DFT results

We ran r²SCAN+SOC on the (11-20) Mg₃Pd surface in P6₃/mmc (film 9.2 angstroms in thickness) and found that its WF is 3.87 eV.

When platinum-site nickel (site 4 of 4) in V₂Pt₉Au in P4/mmm (1 out of 18) is calculated with OFR2 (remark: doubtful), the net spin magnetic moment per cell is 2.404 Bohr magnetons.

We ran DFT-PBEsol on MgCu₂GeO₄ in I-4 and found that its ΔH_f is -1.37 eV/atom.

When the (001) surface of PdHg in P213 (5.2 Å film) is calculated with DFT-PBEsol (remark: doubtful), the mean density of states in a window of roughly ±0.2 eV centred on E_F is 0.444 states/eV per atom.

We ran DFT (LDA) on CaAsSe₃ in P1 (remark: doubtful: it includes the strain energy of another functional's geometry) and found that its ΔH_f is -0.76 eV/atom.

When the (110) surface of Hf4ZrCo5 in P4/mmm (6.6 Å film) is calculated with DFT (r2SCAN) (remark: doubtful), the mean density of states in a window of roughly ±0.2 eV centred on E_F is 0.676 states/eV per atom.

We ran DFT (LDA) on Bi₅SbS₄Te₅ in Cm (remark: doubtful) and found that its conduction-band effective mass is 0.15 m0.

We ran hybrid DFT (HSE06) on mercury-site lithium (site 2 of 3) in CdHg₃Te₄ in R3m (1 out of 12) (remark: doubtful: it includes the strain energy of another functional's geometry) and found that its substitutional energy is -0.57 eV.

We ran DFT (r2SCAN) on aluminum-site zinc in Sc₆Al₂CO in Fm-3m (1 out of 8) and found that its unit cell dimension a is 8.864 Å, its average of the 12 shortest interatomic distances from the doping site is 3.125 Å and its ΔV_atom/V_atom is -0.150 %.

We ran r²SCAN+rVV10+SOC on Ag substituting for Au (next to 12 Au) in PdAu7 in Fm-3m (3.57% Ag) (remark: doubtful: the k-mesh, or the interpolation on it, may be too coarse) and found that its mean density of states in a window of roughly ±0.4 eV centred on E_F is 0.275 states/eV per atom.

We ran DFT-PBEsol on TiNi7 in P-6m2 and found that its mean density of states in a window of roughly ±0.4 eV centred on E_F is 1.387 states/eV per atom, its spin polarisation of the electronic states near the Fermi level is -23.38 % and its highest spin moment of any atom is 0.364 Bohr magnetons.

When the (110) surface of AgCu7 in P4/mmm (5.5 Å film) is calculated with r²SCAN+D3(BJ), the WF is 4.52 eV.

We ran DFT (r2SCAN) on a neutral magnesium vacancy (next to 3 S and 1 Se) in Mg₂Cd₂S₃Se in Cm (cell size N_atoms = 32) and found that its average outward movement of the atoms coordinating the defect site is 0.112 Å and its maximum change in position of a host atom is 0.598 Å.

We ran hybrid DFT (HSE06) on a 2D sheet of Mn₂Ga₂Se₅ in P-3m1 (2-layer) (remark: not the ground state; doubtful) and found that its calculated band gap is 0.48 eV.

When Bi₂Pd in Pa-3 is calculated with optB86b-vdW, the mean density of states in a window of roughly ±0.4 eV centred on E_F is 0.487 states/eV per atom.

When BaSrFe₄Se₈ in P4/m is calculated with DFT (r2SCAN) (remark: not the ground state), the volume is 25.0 Å^3/atom.

When calcium-site sodium (next to 3 Ag, 6 P and 3 Zn) in Ca₃Ag₂Zn₂P₄ in P-3m1 (1 out of 9) is calculated with DFT-PBEsol, the substitutional energy is 1.53 eV.

When the (10-11) Ti₂Au₂C surface in R-3m (film 7.9 angstroms in thickness) is calculated with DFT (r2SCAN), the surface energy γ is 1.67 J m-2.

When Sr₂Ir₂CuSi₃ in Amm2 is calculated with hybrid DFT (HSE06) (remark: doubtful: it includes the strain energy of another functional's geometry), the ΔH_f is -0.71 eV/atom.

We ran DFT (r2SCAN) on the (110) Rb₂TaF₂Br₄ surface in C2/m (film 5.9 angstroms in thickness) and found that its calculated band gap is 0.00 eV.

We ran DFT-PBEsol on thallium-site cadmium (9-fold site) in Tl₃FeCl₅ in Fmmm (1 out of 12) and found that its unit cell dimension a is 11.56 Å, its lattice parameter b is 11.33 Å, its lattice parameter c is 14.53 Å, its average of the 9 shortest interatomic distances from the doping site is 3.142 Å and its ΔV_atom/V_atom is -1.776 %.

We ran DFT (r2SCAN) on the (100) FrK₂NbO₄ surface in I-42m (film 9.7 angstroms in thickness) and found that its electron affinity (EA) is 2.10 eV.

We ran hybrid DFT (HSE06) on a neutral tellurium vacancy in Rb₂KTeH in P4/mmm (cell size N_atoms = 40) and found that its calculated maximum bandgap in the neighbourhood of the Fermi energy is 2.197 eV and its calculated ε(lowest unoccupied) − ε(highest occupied) is 0.874 eV.

When neutral interstitial hydrogen in alpha-UO₃ in P-3m1 (cell size N_atoms = 36) is calculated with OFR2, the net spin magnetic moment per cell is 1 Bohr magnetons and the highest spin moment of any atom is 0.182 Bohr magnetons.